Calculated properties

| crystal | case | method | remark | solution energy per Ga, taking up β-Ga₂O₃ and giving off monoclinic HfO₂ [eV per Ga] | ΔE_vac(doped) − ΔE_vac(undoped) with ΔE_vac taken as dopant-side face minus far face [eV] |
|---|---|---|---|---|---|
| a free-standing (101) film of 6 cation layers cut from tetragonal (P42/nmc) Hf0.5Zr0.5O2 | indexed on a 3.6 × 3.6 × 5.2 Å cell, Hf and Zr in alternate planes, bare, doped with 2 Ga for Hf and 1 O vacancy per 45 Å² cell, dopants in the second cation layer | r²SCAN on r²SCAN+rVV10 geometries | not checked against measurements; the doped film is only metastable | 0.481 | -0.79 |